DFT results

We ran PET-OMat-S (machine-learned potential) on orthorhombic MoNbSi (space group Pnma, orthorhombic) and found that its lowest optical-branch frequency at the BZ center (negative for an imaginary mode) is 116.9 cm-1.

When hexagonal Ag2Al3FeGa3 (space group P-62m, hexagonal) (cell parameters taken from FeZn2Al3Ga3) is calculated with MS-B86bl, the DOS near EF (about ±0.2 eV) is 0.601 states/eV per atom.

We ran rSCAN on tetragonal GaTi2Zn (space group P4/mmm, tetragonal) (under biaxial strain of +3.6% in the (001) plane, other dimensions fixed) and found that its DOS near EF (about ±0.2 eV) is 0.873 states/eV per atom, its strain energy is 28.42 meV/atom and its avg. in-plane stress (+ = tension) is 7.691 GPa.

We ran r2SCAN-L on SrMg2Nb2O8 (space group R3m) (remark: doubtful) and found that its hole effective mass (harmonic mean over directions) is 2.284 m0.

When orthorhombic NiTaTi2 (space group Ama2, orthorhombic) is calculated with DFT-r2SCAN, the theoretical electronic band gap is 0.00 eV.

When monoclinic C3GeSi2 (space group Cm, monoclinic) is calculated with DFT-r2SCAN, the length of lattice vector a is 31.22 Å, the b lattice parameter is 3.128 Å, the cell length c is 5.416 Å, the density is 4.204 g/cc and the average nearest-neighbour interatomic distance is 1.902 Å.

When tetragonal Au3SbSr4 (space group I4/mmm, tetragonal) is calculated with PET-MAD-S 1.6 (machine-learned potential) (remark: without LO-TO splitting), the top zone-centre optical mode is 149 cm-1.

We ran DFT-PBEsol on trigonal Ag2AsCaPSr (space group P-3m1, trigonal) (under biaxial strain of +3% in the (0001) plane, other dimensions fixed) and found that its theoretical electronic band gap is 0.00 eV.

We ran PET-OMAD-S+D3(BJ) (machine-learned potential) on monoclinic AuCaCuGeS4 (space group C2, monoclinic) and found that its mean atomic volume is 19.0 Å³/atom.

When monoclinic MoTi (space group C2/m, monoclinic) is calculated with DFT-r2SCAN, the DOS near EF (about ±0.2 eV) is 1.210 states/eV per atom, the G_VRH is 43.15 GPa, the E_VRH is 119.6 GPa, the isotropic Poisson ratio (VRH) is 0.386, the aggregate compressional wave velocity VP is 5.574 km/s and the transverse sound velocity vt of the polycrystalline aggregate is 2.400 km/s.

We ran r2SCAN+D3(BJ)-ATM on triclinic HfSe2Te6TiV2 (space group P1, triclinic) and found that its net magnetization is 0.24 Bohr magnetons per atom.

When monoclinic Ba2HfSe4 (space group P21/m, monoclinic) (sheared by +1.12% between the [100] and [010] axes) is calculated with DFT-r2SCAN, the theoretical electronic band gap is 2.54 eV.